First-principles data

With r²SCAN, we obtain for iridium (Fm-3m, No. 225) (constant hydrostatic P = 4 GPa, tension ∥ [100], other σij relaxed, σ and ε referenced to the state under P alone) (remark: past the first instability in r2SCAN) a transverse strain (along [010], at 12.5% tensile strain) of -2.8 %, a transverse strain (along [010], at 15% tensile strain) of -3.4 %, a transverse strain (along [010], at 17.5% tensile strain) of -3.9 %, a transverse strain (along [010], at 20% tensile strain) of -4.3 %, a transverse strain (along [010], at 22.5% tensile strain) of -4.8 % and a transverse strain (along [010], at 25% tensile strain) of -5.2 %. With r²SCAN, we obtain for an ordered alloy with Se on 1 of 16 Si sites in Si (Fd-3m) (neutral Si15Se cell of symmetry F-43m, in tension along [111], other stresses relaxed) a transverse strain (along [1-10], at 1% tensile strain) of -0.3 %, a transverse strain (along [1-10], at 2.5% tensile strain) of -0.7 %, a transverse strain (along [1-10], at 3.1% tensile strain) of -0.8 %, a transverse strain (along [1-10], at 3.8% tensile strain) of -0.9 % and a transverse strain (along [1-10], at 4.1% tensile strain) of -1.0 %. With r²SCAN, we obtain for CoSi2 (Fm-3m) (fluorite-type structure, under a constant hydrostatic tension of 2 GPa, in tension along [100], other stresses relaxed, stress and strain counted from the hydrostatic state) (remark: run without spin, though a magnetic state lies lower at the highest stress; past the first instability in r2SCAN) a transverse strain (perpendicular to the load and to [010], at 15% tensile strain) of -4.8 %, a transverse strain (perpendicular to the load and to [010], at 17.5% tensile strain) of -5.5 %, a transverse strain (perpendicular to the load and to [010], at 20% tensile strain) of -6.0 %, a transverse strain (perpendicular to the load and to [010], at 22.5% tensile strain) of -6.5 %, a transverse strain (perpendicular to the load and to [010], at 25% tensile strain) of -6.9 % and a transverse strain (perpendicular to the load and to [010], at 27.5% tensile strain) of -7.3 %. With r²SCAN, we obtain for tantalum nitride (P-6m2, No. 187) (WC-type, [0001] tension under a constant hydrostatic tensile stress of 2 GPa, other stress components relaxed, stress and strain relative to the hydrostatic state) (remark: past the first instability in r2SCAN) a transverse strain (along [2-1-10], at 17.5% tensile strain) of -1.6 %, a transverse strain (along [2-1-10], at 20% tensile strain) of -1.7 %, a transverse strain (along [2-1-10], at 22.5% tensile strain) of -1.7 %, a transverse strain (along [2-1-10], at 25% tensile strain) of -1.7 %, a transverse strain (along [2-1-10], at 27.5% tensile strain) of -1.7 % and a transverse strain (along [2-1-10], at 30% tensile strain) of -1.6 %. With r²SCAN, we obtain for barium titanate (P4mm, No. 99) (tetragonal perovskite structure, in tension along [100], other stresses relaxed) (remark: in r2SCAN the structure is unstable, or nearly so, even before it's strained) a transverse strain (perpendicular to the load and to [010], at 15% tensile strain) of -4.2 %, a transverse strain (perpendicular to the load and to [010], at 17.5% tensile strain) of -4.5 %, a transverse strain (perpendicular to the load and to [010], at 20% tensile strain) of -4.8 %, a transverse strain (perpendicular to the load and to [010], at 22.5% tensile strain) of -5.1 %, a transverse strain (perpendicular to the load and to [010], at 25% tensile strain) of -5.3 % and a transverse strain (perpendicular to the load and to [010], at 27.5% tensile strain) of -5.6 %. With r²SCAN, we obtain for lithium tantalate (R3c, No. 161) (structure type LiNbO3, tensile axis ∥ [0001], other σij = 0) a transverse strain (perpendicular to the load and to [2-1-10], at 1% tensile strain) of -0.3 %, a transverse strain (perpendicular to the load and to [2-1-10], at 2.5% tensile strain) of -0.7 %, a transverse strain (perpendicular to the load and to [2-1-10], at 5% tensile strain) of -1.3 %, a transverse strain (perpendicular to the load and to [2-1-10], at 7.5% tensile strain) of -1.8 %, a transverse strain (perpendicular to the load and to [2-1-10], at 10% tensile strain) of -2.3 % and a transverse strain (perpendicular to the load and to [2-1-10], at 12.5% tensile strain) of -2.7 %. Calculations on an ordered alloy with S on 1 of 8 As sites in gallium arsenide (F-43m, No. 216) (neutral Ga8As7S supercell, space group F-43m, uniaxial tension along [111], all other stress components relaxed) with r²SCAN yield a transverse strain (perpendicular to the load and to [1-10], at 1% tensile strain) of -0.2 %, a transverse strain (perpendicular to the load and to [1-10], at 2.5% tensile strain) of -0.6 %, a transverse strain (perpendicular to the load and to [1-10], at 5% tensile strain) of -1.1 %, a transverse strain (perpendicular to the load and to [1-10], at 7.5% tensile strain) of -1.5 %, a transverse strain (perpendicular to the load and to [1-10], at 10% tensile strain) of -1.8 % and a transverse strain (perpendicular to the load and to [1-10], at 11.2% tensile strain) of -1.9 %. With r²SCAN, we obtain for BN (F-43m) (in tension along [110], other stresses relaxed) (remark: past the first instability in r2SCAN) a transverse strain (along [001], at 15% tensile strain) of -2.8 %, a transverse strain (along [001], at 17.5% tensile strain) of -3.2 %, a transverse strain (along [001], at 20% tensile strain) of -3.6 %, a transverse strain (along [001], at 22.5% tensile strain) of -3.9 %, a transverse strain (along [001], at 25% tensile strain) of -4.1 % and a transverse strain (along [001], at 27.5% tensile strain) of -4.4 %. Calculations on ruthenium (P63/mmc, No. 194) (under [2-1-10] uniaxial compressive stress) with r²SCAN (remark: past the first instability in r2SCAN) yield a transverse strain (perpendicular to the load and to [0001], at 18% compressive strain) of 11.4 %. Calculations on aluminum nitride (P63mc, No. 186) (B4 structure, tensile axis ∥ [10-11], uniaxial stress state) with r²SCAN yield a transverse strain (perpendicular to the load and to [-12-10], at 1% tensile strain) of -0.3 %, a transverse strain (perpendicular to the load and to [-12-10], at 2.5% tensile strain) of -0.7 %, a transverse strain (perpendicular to the load and to [-12-10], at 5% tensile strain) of -1.3 %, a transverse strain (perpendicular to the load and to [-12-10], at 7.5% tensile strain) of -2.1 %, a transverse strain (perpendicular to the load and to [-12-10], at 10% tensile strain) of -2.8 % and a transverse strain (perpendicular to the load and to [-12-10], at 12.5% tensile strain) of -3.6 %. With r²SCAN, we obtain for SiO2 (P3121) (α-quartz structure, in tension along [10-11], other stresses relaxed) (remark: the indices depend on the axes' setting, which may be turned 180° about c from the usual one) a transverse strain (along [-12-10], at 12.5% tensile strain) of -3.0 %, a transverse strain (along [-12-10], at 15% tensile strain) of -3.9 %, a transverse strain (along [-12-10], at 17.5% tensile strain) of -4.7 %, a transverse strain (along [-12-10], at 20% tensile strain) of -5.4 %, a transverse strain (along [-12-10], at 22.5% tensile strain) of -6.1 % and a transverse strain (along [-12-10], at 25% tensile strain) of -6.8 %. Calculations on cobalt (P63/mmc, No. 194) (under [0001] uniaxial compressive stress) with GGA-PBEsol yield a transverse strain (perpendicular to the load and to [2-1-10], at 0.8% compressive strain) of 0.2 %, a transverse strain (perpendicular to the load and to [2-1-10], at 2% compressive strain) of 0.5 %, a transverse strain (perpendicular to the load and to [2-1-10], at 4% compressive strain) of 1.0 %, a transverse strain (perpendicular to the load and to [2-1-10], at 6% compressive strain) of 1.6 %, a transverse strain (perpendicular to the load and to [2-1-10], at 8% compressive strain) of 2.4 % and a transverse strain (perpendicular to the load and to [2-1-10], at 10% compressive strain) of 3.3 %.